Calculations on an iridium substitutional on cobalt in FeCoNi2B2 [Cm, #8] (1 in every 6 substituted) with HSE (remark: doubtful) yield a net μ_spin per cell of 30.14 μB. Calculations on a germanium substitutional on arsenic in Ag2VAsO6 [P-1, #2] (1 in every 4 substituted) with GAM yield a net μ_spin per cell of 0.972 μB and a maximum site-projected spin moment of 0.131 μB. With GGA-PBEsol, we obtain for a neutral Co-on-Fe antisite in Fe2Co3Ge [P-3m1] (36-atom cell) a net μ_spin per cell of 56.58 μB and a maximum site-projected spin moment of 2.793 μB. Calculations on a bismuth substitutional on hafnium (site 1 of 3) in Hf3SnO8 [P2, #3] (1 in every 6 substituted) with GGA-PBEsol (remark: doubtful: the moment doesn't fit the electron count, so bands are partly filled on this k-mesh) yield a net μ_spin per cell of 0.683 μB and a maximum site-projected spin moment of 0.100 μB. With GGA-PBEsol, we obtain for a cerium substitutional on tungsten in α-WO3 [P4/ncc, #130] (doped with 25% cerium) (remark: doubtful: the moment doesn't fit the electron count, so bands are partly filled on this k-mesh) a net μ_spin per cell of 1.125 μB and a maximum site-projected spin moment of 0.214 μB. Calculations on a neutral H interstitial in BaBr2 [P31m] (27-atom cell) with MS2 yield a net μ_spin per cell of 1 μB and a maximum site-projected spin moment of 0.241 μB. Calculations on a tantalum substitutional on molybdenum in scheelite-type CaMoO4 [I41/a, #88] (1 in every 8 substituted) with r2SCANh yield a net μ_spin per cell of 1 μB. With r²SCAN, we obtain for Fe13Co2Pt [P4/mmm] a net μ_spin per cell of 39.52 μB and a maximum site-projected spin moment of 2.924 μB. Calculations on a neutral hydrogen vacancy in ferroelectric RbH2PO4 (32-atom host supercell) with SCAN yield a net μ_spin per cell of 1 μB and a maximum site-projected spin moment of 0.516 μB. Calculations on a phosphorus substitutional on sulfur (site 6 of 7) in GeSb4S7 [P21/m, #11] (1 in every 28 substituted) with r2SCAN+rVV10 (remark: doubtful) yield a net μ_spin per cell of 1 μB. With PBEsol+U, we obtain for a chromium substitutional on silicon in CaIrO3-type MgSiO3 (doped with 8.33% chromium) a net μ_spin per cell of 2 μB and a maximum site-projected spin moment of 2.146 μB. With TM, we obtain for a neutral germanium vacancy (next to 2 Ge and 2 Si) in GeSi2 [P21/m, #11] (48-atom host supercell) (remark: doubtful) a net μ_spin per cell of 0.249 μB and a maximum site-projected spin moment of 0.030 μB. With r²SCAN, we obtain for a niobium substitutional on silicon (site 1 of 2) in two-layer pseudowollastonite (CaSiO3) [C2/c, #15] (1 in every 6 substituted) a net μ_spin per cell of 1 μB. Calculations on a nickel substitutional on gallium in zinc-blende GaSb (1 in every 16 substituted) with GGA-PBEsol (remark: doubtful: the moment doesn't fit the electron count, so bands are partly filled on this k-mesh) yield a net μ_spin per cell of 1.889 μB and a maximum site-projected spin moment of 0.617 μB. With TPSSh, we obtain for a cobalt substitutional on copper (site 2 of 2) in Cu3PSe4 [Pmn21, #31] (1 in every 12 substituted) a net μ_spin per cell of 2 μB and a maximum site-projected spin moment of 1.835 μB. Calculations on a neutral cadmium vacancy (site 1 of 6) in Cd8S5SeTe2 [Pmm2, #25] (32-atom host supercell) with r²SCAN (remark: doubtful: the moment doesn't fit the electron count, so bands are partly filled on this k-mesh) yield a net μ_spin per cell of 0.728 μB and a maximum site-projected spin moment of 0.179 μB. With GGA-PBEsol, we obtain for Ir substituting for In (site 2 of 2) in γ-InSe [R3m] (1 in 14) a net μ_spin per cell of 2 μB and a maximum site-projected spin moment of 1.020 μB. Calculations on a molybdenum substitutional on tungsten in Ca2MnWO6 [P21/c, #14] (1 in every 4 substituted) with TM (remark: not the ground state) yield a net μ_spin per cell of 20 μB and a maximum site-projected spin moment of 4.335 μB. Calculations on a ruthenium substitutional on iron in TiFeO4 [I-4m2, #119] (1 in every 5 substituted) with HSE (remark: doubtful) yield a net μ_spin per cell of 14 μB and a maximum site-projected spin moment of 3.823 μB. Calculations on a neutral selenium vacancy (site 1 of 3) in Mo4S4Se3Te [Cm, #8] (24-atom host supercell) with r2SCAN+D3(BJ) (remark: doubtful) yield a net μ_spin per cell of 0.125 μB and a maximum site-projected spin moment of 0.085 μB. Calculations on a magnesium substitutional on sodium in NaAgF6 [R-3, #148] (1 in every 4 substituted) with GGA-PBEsol yield a net μ_spin per cell of 1 μB and a maximum site-projected spin moment of 0.129 μB. Calculations on Hf substituting for V in tetragonal zircon BiVO4 [I41/amd] (25% Hf) with r²SCAN (remark: doubtful) yield a net μ_spin per cell of 0.259 μB and a maximum site-projected spin moment of 0.034 μB. Calculations on a neutral iron vacancy (site 1 of 2) in ZnFePO5 [P-1, #2] (32-atom host supercell) with optB88-vdW yield a net μ_spin per cell of 4 μB and a maximum site-projected spin moment of 3.092 μB. With r2SCAN+D3(BJ), we obtain for a zirconium substitutional on indium (site 2 of 3) in Ag3CuIn4Te8 [P-4, #81] (1 in every 8 substituted) a net μ_spin per cell of 1 μB and a maximum site-projected spin moment of 0.571 μB.